1. bixbyite In2O3 (Ia-3), Zr–F complex (Zr_In–F_i), charge +1, spin 1/2, on the In site with 6 O at a mean 2.19 Å, about C1 symmetry, nucleus: F with 1 Zr at 2.09 Å, 1 In at 2.17 Å and 1 O at 2.23 Å, part of the defect, 2.23 Å from the atom with the most spin: PBEsol on HSE06 geometries (remark: a lower, rearranged state exists) net spin on the atom (in its Voronoi cell) 0.087 electrons
2. TaC (Fm-3m), Cd diffusion by exchange with a vacancy, on the C sublattice, in a pair with one C vacancy: DFT (r2SCAN) Bader charge of Cd (in the lowest state) -0.64 e, magnetic moment of Cd (in the lowest state) 0 μB, relaxation volume (in the lowest state) 13.3 Å³, shortest Cd-Ta distance (in the lowest state) 2.51 Å, shortest Cd-C distance (in the lowest state) 3.12 Å
3. CH3N(CH)CH adsorbed on the Pt (111) facet: rev-vdW-DF2 (remark: this method missed its lab check) formation energy (against CH4(g), NH3(g) and H2(g)) 2.67 eV
4. amorphous In-Ga oxide (In:Ga = 1:1), O atom (neighbours Ga at 2.00 Å (which has 6 O), Ga at 2.01 Å (5 O), In at 2.09 Å (4 O), In at 2.36 Å (6 O)), defect-free, quenched sample 6: r²SCAN ΔSCF (remark: not checked against measurements; a learned potential made the glass) core-level O 1s binding-energy shift (relative to its element's mean in the defect-free film) -0.01 eV
5. ZrSi2 (Cmcm), dissolved Co, chemical-potential range limited by precipitation of the pure elements or by vacancies forming spontaneously, without other compounds as competing phases: PBEsol on r²SCAN geometries (remark: the same calculation in r2SCAN missed its lab check) equilibrium activation energy of diffusion by Zr vacancies, from its most stable site (Zr-rich) 11.01 eV, equilibrium activation energy of diffusion by Si vacancies, from its most stable site (Zr-rich) 2.38 eV, equilibrium activation energy of diffusion by Zr vacancies, from its most stable site (Si-rich) 6.46 eV, equilibrium activation energy of diffusion by Si vacancies, from its most stable site (Si-rich) 4.66 eV
6. ferroelectric orthorhombic HfO2, C–Zr complex (C_O–Zr_Hf), charge -2, at a 4-fold site of O, C1 symmetry, local vibrational mode: the only one: DFT (r2SCAN) (remark: its lab check passed, but had no case like this) isotope shift of the harmonic wavenumber (¹³C in place of ¹²C at the defect's C) -26.7 cm-1
7. BN (F-43m), C on N's site next to a vacancy of N, charge +1, spin 1/2, about Cs symmetry, nucleus: C with 4 B at 1.49 to 1.62 Å, part of the defect, 4.1 Å from the atom with the most spin: PBEsol on HSE06 geometries isotropic ¹³C hyperfine coupling a -0.32 MHz, axial ¹³C hyperfine coupling b (A∥ = a + 2b) 5.25 MHz, net spin on the atom (in its Voronoi cell) 0.038 electrons
8. pristine Cu2O(111), surface Cu atom (bonded to 2 H and O, and to C of the adsorbate; 0.6 Å below the adsorbate-free surface's top heavy atom) beside reacted ZnEt2 (split into C2H5Zn (on Cu and O) and C2H5O (with O from the slab, with no bond to the surface)), adsorbate coverage of 0.81 per nm²: r²SCAN ΔSCF on r²SCAN+rVV10 geometries (remark: its lab check passed, but had no case like this; another termination may be more stable; the surface is metastable, as it has a lower form; includes a rearrangement of the slab; its calibration, in a metal, may not carry over; other products may be lower; less sure for a transition metal in a compound) core-level Cu 2p3/2 binding energy (from the vacuum level of the adsorbate-free surface, calibrated to one measured line) 937.95 eV
9. aqueous cleavage of the Ge-Ge bond of GeH2-Ge on an edge of a ten-atom cage cut from germanium and capped with H, as on a (100) face (a cluster model of germanium) by water, pure water, 3 explicit water molecules added, direct reaction, no adduct formed: LC-ωPBE-D3(BJ)/SMD//B3LYP-D4 (remark: this method missed its lab check; in ωB97M-V/SMD it lies below a neighboring minimum, so is no barrier from that side) Gibbs energy of the second transition state relative to the separated reactants (H transfer, 25 °C) 163.6 kJ/mol
10. In-Ga-Zn oxide (amorphous, 1:3:6 metal atomic ratio), O atom (neighbours Ga at 1.81 Å (which has 4 O), Zn at 1.90 Å (4 O), Zn at 1.97 Å (4 O); 2.46 Å from the defect) at an O vacancy (charge 0; the missing O was bonded to 2 Ga and 2 Zn; nearest metals Ga at 1.5 Å, Zn at 1.6 Å, Zn at 2.3 Å, Ga at 2.7 Å and Ga at 3.5 Å), 1 eV broadening applied, energy calibrant: measured ZnO peak: LAK with a full core hole on r²SCAN geometries (remark: not checked against measurements; a learned potential made the glass) peak cross-section of the O K-edge absorption (1st of 4 peaks) 0.54 Mb, peak cross-section of the O K-edge absorption (2nd of 4 peaks) 1.19 Mb, peak cross-section of the O K-edge absorption (3rd of 4 peaks) 1.03 Mb, peak cross-section of the O K-edge absorption (4th of 4 peaks) 0.50 Mb
11. Ti substituting for Zr in amorphous Cu50Zr50, mean across local environments, one per site: RPBE on r²SCAN geometries (remark: the same calculation in r2SCAN missed its lab check; a learned potential made the glass; the electronic state varies in some hops; only 1 site gave a value; sites were chosen for an easy hop of the host's atom) activation energy of the vacancy hop relative to Zr's own (barrier difference less binding) 0.39 eV
12. In-Ga-Zn oxide (amorphous, 1:4:1 metal atomic ratio), Ga atom (bonded to 4 O; 3.95 Å from the defect) at interstitial H (charge -1; as H on metal; nearest metals Zn at 1.7 Å, Zn at 1.7 Å, Ga at 2.6 Å, Ga at 3.1 Å and In at 3.3 Å): DFT (r2SCAN) (remark: such values missed their lab check; a learned potential made the glass; usually not the lowest form at this charge) quadrupole coupling C_Q of ⁷¹Ga -19.2 MHz, field-gradient asymmetry η 0.70
13. planar-constrained hexagonal h-ZnO with 25% of the cations replaced by Li and 25% by In, zero pressure, one Zn24Li12In12O48 SQS: DFT (PBEsol) (remark: not checked against measurements) lattice constant a 3.498 Å, lattice constant c 4.481 Å
14. 4H-SiC, B–Mg complex (B_Si–Mg_Si), 4H polytype, charge +1, spin 1, on the quasi-cubic site of Si and the quasi-cubic site of Si, about C1 symmetry, nucleus: C with 3 Si at 1.85 to 1.87 Å and 1 Mg at 2.15 Å, with the most spin: hybrid DFT (HSE06) principal ¹³C hyperfine value (smallest in size) -1.08 MHz, principal ¹³C hyperfine value (middle in size) -2.21 MHz, principal ¹³C hyperfine value (largest in size) 67.0 MHz, core-polarization part of the isotropic ¹³C hyperfine coupling -26.8 MHz
15. 2H-AlN, Y–H complex (Y_Al–H_i), charge -1, Cs symmetry, local vibrational mode: the 2nd highest of 3: DFT (r2SCAN) harmonic wavenumber 1531 cm-1, harmonic wavenumber (D in place of the defect's H) 1105 cm-1
16. H interstitial near the amorphous Y2O3/amorphous SiO2 interface, 1.3 Å from interface 1 in a-SiO2, bonded to 1 O for q = +1 and to 1 Si for q = -1: TASK (remark: one site in one model; includes a wider rearrangement of the stack; not converged with the cell's size; the same calculation in HSE06 missed its lab check) effective correlation energy U (charge 0) -5.25 eV